Computed values

At the vdW-DF level, RuNi2Ge (Fm-3m, cubic) (at the lattice parameters of RuNi2Cd) shows a density of states within about 0.2 eV of the Fermi level of 1.446 states/eV per atom, a mean Fermi velocity of 2.191 10⁵ m/s, a spin polarisation near the Fermi level of -42.14 % and a largest spin moment on one atom of 1.162 μB.

According to LDA, an ultrathin sheet of ZrSeTe (uniaxially strained in-plane by +2%, normal to a shortest lattice vector) has a density of states within about 0.2 eV of the Fermi level of 0.261 states/eV per atom, an energy relative to the unstrained cell of 1.692 meV/atom and a uniaxial stress, positive in tension of 0.853 N/m.